Compound  Space group  Case  Functional  Theoretical electronic band gap [eV]  experiment
FeBi2F8  C2/m  (010) surface, 11.0 Å film  DFT-HSE06  3.0  -
orthorhombic YNbN2O(010) slab  Pmc21, #26  12.3 Å slab  DFT-HSE06  2.9  -
tetragonal Ti2TaBi  P4/mmm, #123  -  HISS  0.0  -
Zr2NiZn3  -  (10-10) surface slab, thickness t ≈ 9 Å (ordered-cell indices), Hg substitution at the outermost Zn sites  DFT-HSE06  0.0  -
GaAl2N3  -  (010) surface slab, film thickness ~14 Å, {110}-oriented with respect to the parent cubic axes, Sc in place of the outermost Al  HSEsol  3.3  -
Hf5ZrCo4  P4/mmm  (110) surface, 4.4 Å film  DFT-r2SCAN  0.0  -
Th2Ge  -  (101) surface slab, t ≈ 12 Å, outermost Ge atoms replaced with Sn  SG4  0.0  -
monoclinic Pd8AuIn2(001) slab  C2/m, #12  6.0 Å slab  DFT-HSE06  0.0  -
rhombohedral Ag2Cu2In  R-3m, #166  -  DFT-HSE06  0.0  -
alpha-osmium tetraphosphide  -  -  DFT-r2SCAN  0.8  band gap = 0.4 eV (r, CdP4 type, powder, 300 to 500 K, thermal gap, twice the resistivity activation energy, resistivity vs temperature)
tetragonal Ta5Mo2(100) slab  I4/mmm, #139  6.4 Å slab  DFT-r2SCAN  0.0  -
LiP  P21/c  (010) surface, 7.4 Å film  DFT-r2SCAN  0.0  -